Simulation summary

| Formula | Symmetry | Case | Method | Result |
|---|---|---|---|---|
| Al₂Cu | P2/m | In incorporated on the Al sublattice (next to 8 Al and 4 Cu), 1 in 24 | GGA-PBE | average DOS within approximately ±0.4 eV of the Fermi level 0.313 states/eV per atom |
| Li₄RhH₄ | I4/m | neutral interstitial Li, 36-atom cell | GGA-PBE | average DOS within approximately ±0.4 eV of the Fermi level 0.146 states/eV per atom |
| Au₄CoCuSn₂ | I4mm | - | GGA-PBE | average DOS within approximately ±0.4 eV of the Fermi level 0.616 states/eV per atom; spin polarization ratio near the Fermi energy -45.18 %; largest local magnetic moment (spin contribution) 1.257 μ_B |
| TaNbS2Se2 | - | neutral Ta vacancy in a sheet, 36-atom cell | GGA-PBEsol | average DOS within approximately ±0.4 eV of the Fermi level 0.444 states/eV per atom |
| Fe₂CuPdN | P4/mmm | - | r²SCAN | average DOS within approximately ±0.4 eV of the Fermi level 0.503 states/eV per atom; spin polarization ratio near the Fermi energy -76.21 %; largest local magnetic moment (spin contribution) 2.916 μ_B |
| Si6GeCSn4 | Pm | Al substituting for Si (site 2 of 6), 16.7% Al | GGA-PBEsol | average DOS within approximately ±0.4 eV of the Fermi level 0.237 states/eV per atom |
| MgAl₃B₈ | Pmmm | - | GGA-PBEsol | average DOS within approximately ±0.4 eV of the Fermi level 0.102 states/eV per atom |
| GeSi₂C₂Sn | P3m1 | P incorporated on the C sublattice (site 1 of 4), 1 in 12 | LDA | average DOS within approximately ±0.4 eV of the Fermi level 0.149 states/eV per atom |